bare Cu(111), reaction [C6H6N]* + Hf(MeCp)2Me2 → Me* + [C6H6N]Hf(MeCp)2Me (Hf(MeCp)2Me2 = dimethylbis(methylcyclopentadienyl)hafnium) at a full inhibitor layer of aniline (bound by aniline → C6H6N* + ½ H2; 5.4 per nm²), less one molecule per cell,, 1.48 nm² cell / r2SCAN+rVV10 (remark: a surface atom is drawn up, over an unknown barrier; an inhibitor lifts off the surface, over an unknown barrier; an unconfirmed saddle) / reacting Hf···N separation at the transition state 3.26 angstrom / reacting Hf···C separation at the transition state 3.21 angstrom / reacting C···Cu separation at the transition state 1.89 angstrom / reacting N···Cu separation at the transition state 1.83 angstrom
model ruthenium native oxide, disordered RuO2 on Ru(0001), OH density 3.8 per nm², MoCl5 adsorbed on a full inhibitor layer of butanethiol (bound by BuSH + OH* → C4H9S* + H2O; 3.8 per nm²), 1.57 nm² cell / r2SCAN+rVV10 (remark: not checked against measurements; one patch of a glass that a learned potential made; the adsorbed precursor is ionized, so this holds only at about one per cell) / molecular adsorption energy (negative if bound) -1.31 eV
amorphous HfO2 with 6.7 OH per nm², tetrakis(dimethylamido)hafnium adsorbed on a full inhibitor layer of imidazole (bound by imidazole + OH* → C3H3N2* + H2O; 3.3 per nm²), less one molecule per cell,, 1.19 nm² cell / transition-state theory on ωB97M-V//r2SCAN+rVV10 (remark: not checked against measurements; a better pose may have been missed; one patch of a glass that a learned potential made; with estimated vibrations) / Arrhenius desorption activation energy of the intact molecule at 250 °C 1.30 eV / decadic logarithm of the molecular desorption rate constant in s⁻¹ at 150 °C 3.5 / decadic logarithm of the molecular desorption rate constant in s⁻¹ at 250 °C 6.5 / decadic logarithm of the molecular desorption rate constant in s⁻¹ at 350 °C 8.5
clean TiN(100), reaction MoOCl4 → MoOCl3* + Cl* at a full inhibitor layer of butanethiol (bound by BuSH → C4H9S* + ½ H2; 5.6 per nm²), less one molecule per cell,, 1.78 nm² cell, gas at 10 Pa / transition-state theory on rev-vdW-DF2//r2SCAN+rVV10 (remark: not checked against measurements; from a constrained structure, not a true saddle; other bonds change too; the inhibitors move aside, over an unknown barrier; the reference layer relaxed to a lower form; the top may be a constrained point on the way into the layer; with estimated vibrations) / log10(k_−1/s⁻¹) for the reverse step at 400 °C 7.7
a-SiO2 slab with 4.1 surface OH per nm², reaction [C6H5O]* + MoO2Cl2 → Cl* + [C6H5O]MoO2Cl at a full inhibitor layer of phenol (bound by phenol + OH* → C6H5O* + H2O; 4.1 per nm²), less one molecule per cell,, 1.45 nm² cell / optB88-vdW//r2SCAN+rVV10 (remark: not checked against measurements; one patch of a glass that a learned potential made; the slab has a lower form) / transition-state energy relative to the separated reactants 1.22 eV / activation energy from the adsorbed state 1.87 eV / final-state energy with products adsorbed, relative to reactants at infinite separation 0.25 eV / ΔE_rxn (separated reactants → separated products) 0.93 eV
pristine amorphous Al2O3, reaction [C6H6N]* + HfCl4 → Cl* + [C6H6N]HfCl3 at a full inhibitor layer of aniline (bound by aniline → C6H6N* + H*; 2.7 per nm²), less one molecule per cell,, 1.11 nm² cell, gas at 10 Pa / transition-state theory on ωB97M-V//r2SCAN+rVV10 (remark: not checked against measurements; from a constrained structure, not a true saddle; one patch of a glass that a learned potential made; the products lie above the transition state; with estimated vibrations) / base-10 logarithm of the per-site net rate in s⁻¹ at 150 °C, assuming no competing reactions -8.5 / base-10 logarithm of the per-site net rate in s⁻¹ at 250 °C, assuming no competing reactions -3.4 / base-10 logarithm of the per-site net rate in s⁻¹ at 350 °C, assuming no competing reactions -0.6
bare Ru(0001) slab, reaction Ir(MeCp)(chd) → C12H14Ir* + H* (by C-H scission; Ir(MeCp)(chd) = (1,3-cyclohexadiene)(methylcyclopentadienyl)iridium), 1.01 nm² cell, gas at 10 Pa / transition-state theory on r2SCAN+rVV10 (remark: this method missed its lab check on sticking probabilities; a higher saddle may lie on the way; crowded by its periodic images; with estimated vibrations) / log10(k_−1/s⁻¹) for the reverse step at 250 °C -0.2 / lg of the reactive collision probability at the surface at 250 °C 0.0
bare W(110) slab, reaction WF6 → WF5* + F* at a full inhibitor layer of bis(dimethylamino)dimethylsilane (bound by SiMe2(NMe2)2 → SiC4H12N* + C2H6N*; 1.3 per nm²), less one molecule per cell,, 1.48 nm² cell / rev-vdW-DF2//r2SCAN+rVV10 (remark: not checked against measurements; other bonds change too) / final-state energy with products adsorbed, relative to reactants at infinite separation -3.90 eV
bare Mo(110) slab, reaction MoO2Cl2 → MoOCl2* + O* at a full inhibitor layer of pinacolborane (bound by HBpin → BC6H12O2* + ½ H2; 2.6 per nm²), 1.54 nm² cell / r2SCAN+rVV10 (remark: not checked against measurements; other bonds change too) / final-state energy with products adsorbed, relative to reactants at infinite separation -4.21 eV
a-TiO2 (4.1 OH nm⁻²) bearing O-Ru(dmpd)* from O-H* + Ru(dmpd)2 → O-Ru(dmpd)* + Hdmpd, reaction Ru(dmpd)* + H2 → RuH* + Hdmpd, 1.46 nm² cell, gas at 10 Pa / transition-state theory on optB88-vdW//r2SCAN+rVV10 (remark: not checked against measurements; one patch of a glass that a learned potential made; the precursor's own reaction is doubtful; with estimated vibrations) / log10[k(250 °C)/s⁻¹] for the adsorbed precursor state reacting 10.1
m-ZrO2(-111), hydroxylated with 4.5 μ2-OH per nm², bearing the product of O-H* + MoOF4 → O-MoOF3* + HF, reaction MoOF3* + H2 → MoHOF2* + HF, 1.33 nm² cell, gas at 10 Pa / transition-state theory on rev-vdW-DF2//r2SCAN+rVV10 (remark: not checked against measurements) / Ea for desorption of the gaseous product (Arrhenius, 250 °C) 0.32 eV / log10 k in s⁻¹ for the product desorption step at 250 °C 12.1
β-Si3N4(0001) with 6.0 Si-H and 6.0 NH per nm², reaction Si-H* + MoCl5 → Si-Cl* + MoHCl4, 1.50 nm² cell / HSE06-D3(BJ)//r2SCAN+rVV10 (remark: r2SCAN+rVV10 missed its lab check on barriers; includes a rearrangement of the surface; the adsorbed molecule has a nearly broken bond) / activation energy from the adsorbed state 1.75 eV
hydroxylated wurtzite ZnO(0001), with 5.6 bridging OH per nm², reaction RuCp2 → Ru(C5H5)* + C5H5* (RuCp2 = bis(cyclopentadienyl)ruthenium), 1.08 nm² cell, gas at 10 Pa / transition-state theory on r2SCAN+rVV10 (remark: this method missed its lab check on sticking probabilities; crowded by its periodic images; from a constrained structure, not a true saddle; the polar slab has an unscreened field; the product can fall back, so it assumes a further step that takes 1 s; with estimated vibrations) / base-10 logarithm of the per-site net rate in s⁻¹ at 150 °C, assuming no competing reactions -18.1 / base-10 logarithm of the per-site net rate in s⁻¹ at 250 °C, assuming no competing reactions -17.2 / base-10 logarithm of the per-site net rate in s⁻¹ at 350 °C, assuming no competing reactions -16.7 / base-10 logarithm of the per-site net rate in s⁻¹ at 450 °C, assuming no competing reactions -16.2
model of the native oxide film on cobalt, wurtzite CoO(0001) with bridging OH at a surface density of 5.7 nm⁻², reaction Ru(tmm)(CO)3 → C7H5O3Ru* + H* (by C-H scission; Ru(tmm)(CO)3 = tricarbonyl(trimethylenemethane)ruthenium) at a full inhibitor layer of ethanol (bound by EtOH + OH* → C2H5O* + H2O; 5.7 per nm²), 1.40 nm² cell, gas at 10 Pa / transition-state theory on HSE06-D3(BJ)//r2SCAN+rVV10 (remark: not checked against measurements; an unconfirmed saddle; the inhibitors move aside, over an unknown barrier; with estimated vibrations) / Arrhenius Ea of the reaction from the adsorbed state at 250 °C 2.76 eV / log10[k(250 °C)/s⁻¹] for the adsorbed precursor state reacting -13.7 / log10(k_−1/s⁻¹) for the reverse step at 250 °C 12.2 / log10 of the site-normalized forward reaction rate in s⁻¹ at 250 °C, treating the reaction as irreversible -24.6